Simulation summary

## bare WC(0001), ending in W, ordered monolayer of the thiol C6H6S (R-SH → RS* + ½ H2, R = phenyl), 3.9 molecules per square nanometre, with 2 in the computational cell
rev-vdW-DF2 results
remark: not checked against measurements
work function of the unfunctionalized surface: 5.12 eV

## pristine (0001) facet of Re, ordered monolayer of the carboxylic acid C11H5F17O2 (R-COOH → RCOO* + ½ H2, R = 1H,1H,2H,2H-perfluorodecyl), 3.81 molecules per square nanometre, with 1 in the computational cell
optB88-vdW on rev-vdW-DF2 geometries results
remark: not checked against measurements; noisy by about 0.05 eV
work function of the unfunctionalized surface: 5.26 eV

## pristine (100) facet of Cu, ordered monolayer of the thiol C6HF5S (R-SH → RS* + ½ H2, R = pentafluorophenyl), 3.16 molecules per square nanometre, with 2 in the computational cell
rev-vdW-DF2 results
remark: not checked against measurements
work function of the unfunctionalized surface: 4.80 eV

## bare TiN(100) surface, ordered monolayer of the thiol C6HF5S (R-SH → RS* + ½ H2, R = pentafluorophenyl), 2.8 molecules per square nanometre, with 1 in the computational cell
optB88-vdW on rev-vdW-DF2 geometries results
remark: not checked against measurements; noisy by about 0.05 eV
work function of the unfunctionalized surface: 3.20 eV

## pristine (111) facet of Al, ordered monolayer of the thiol C11H24S (R-SH → RS* + ½ H2, R = undecyl), 4.15 molecules per square nanometre, with 2 in the computational cell
optB88-vdW on rev-vdW-DF2 geometries results
remark: not checked against measurements; noisy by about 0.05 eV
work function of the unfunctionalized surface: 4.21 eV

## unpassivated θ-TaN(0001), Ta-terminated, ordered monolayer of the carboxylic acid C5H10O2 (R-COOH → RCOO* + ½ H2, R = butyl), 4.48 molecules per square nanometre, with 1 in the computational cell
BEEF-vdW on rev-vdW-DF2 geometries results
remark: not checked against measurements
work function of the unfunctionalized surface: 5.26 eV

## bare RuO2(110), ordered monolayer of the thiol C18H38S (R-SH → RS* + H*, R = octadecyl, H* on a surface anion), 5.1 molecules per nm², 2 per cell
rev-vdW-DF2 results
remark: not checked against measurements; r2SCAN+rVV10's magnetism here may be an artefact
work function of the unfunctionalized surface: 5.68 eV

## pristine (111) facet of Au, ordered monolayer of the alkyne C8H6 (R-C≡CH → RCC* + ½ H2, R = phenyl), 3.43 molecules per square nanometre, with 1 in the computational cell
optB88-vdW on rev-vdW-DF2 geometries results
remark: not checked against measurements; noisy by about 0.05 eV; without the herringbone reconstruction
work function of the unfunctionalized surface: 5.49 eV

## pristine (0001) facet of Co, ordered monolayer of the alkyne C20H38 (R-C≡CH → RCC* + ½ H2, R = octadecyl), 3.81 molecules per square nanometre, with 1 in the computational cell
optB88-vdW on rev-vdW-DF2 geometries results
remark: not checked against measurements; noisy by about 0.05 eV
work function of the unfunctionalized surface: 5.24 eV

## bare CoSi2(111), ending in a Si-Co-Si trilayer, ordered monolayer of the amine C6H7N (R-NH2 → RNH2*, R = phenyl), 3.28 molecules per square nanometre, with 2 in the computational cell
rev-vdW-DF2 results
remark: not checked against measurements
work function of the unfunctionalized surface: 5.32 eV

## bare Ag(111), ordered monolayer of the thiol C7H8S (R-SH → RS* + ½ H2, R = benzyl), 3.97 molecules per nm², 2 per cell
BEEF-vdW on rev-vdW-DF2 geometries results
remark: not checked against measurements
work function of the unfunctionalized surface: 4.67 eV

## bare Ir(111), ordered monolayer of the phosphonic acid C18H39O3P (R-PO(OH)2 → RPO3H* + ½ H2, R = octadecyl), 3.93 molecules per nm², 1 per cell
r²SCAN+rVV10 on rev-vdW-DF2 geometries results
remark: not checked against measurements
work function of the unfunctionalized surface: 5.64 eV

## pristine (0001) facet of Ru, ordered monolayer of the thiol C6H5F9S (R-SH → RS* + ½ H2, R = 1H,1H,2H,2H-perfluorohexyl), 2.65 molecules per square nanometre, with 1 in the computational cell
optB88-vdW on rev-vdW-DF2 geometries results
remark: not checked against measurements; noisy by about 0.05 eV
work function of the unfunctionalized surface: 5.33 eV

## bare Pt(111), ordered monolayer of the alkyne C12H5F17 (R-C≡CH → RCC* + ½ H2, R = 1H,1H,2H,2H-perfluorodecyl), 2.5 molecules per nm², 1 per cell
optB88-vdW on rev-vdW-DF2 geometries results
remark: not checked against measurements; noisy by about 0.05 eV
work function of the unfunctionalized surface: 6.00 eV

## pristine (111) facet of Pd, ordered monolayer of the thiol C4H10S (R-SH → RS* + ½ H2, R = butyl), 3.81 molecules per square nanometre, with 1 in the computational cell
optB88-vdW on rev-vdW-DF2 geometries results
remark: not checked against measurements; r2SCAN+rVV10's magnetism here may be an artefact; noisy by about 0.05 eV
work function of the unfunctionalized surface: 5.59 eV

## bare RuAl(110) surface, ordered monolayer of the thiol C6HF5S (R-SH → RS* + ½ H2, R = pentafluorophenyl), 3.99 molecules per square nanometre, with 2 in the computational cell
BEEF-vdW on rev-vdW-DF2 geometries results
remark: not checked against measurements; r2SCAN+rVV10's magnetism here may be an artefact
work function of the unfunctionalized surface: 4.92 eV

## pristine (111) facet of Rh, ordered monolayer of the phosphonic acid C2H7O3P (R-PO(OH)2 → RPO3H* + ½ H2, R = ethyl), 4.6 molecules per square nanometre, with 2 in the computational cell
optB88-vdW on rev-vdW-DF2 geometries results
remark: not checked against measurements; noisy by about 0.05 eV
work function of the unfunctionalized surface: 5.47 eV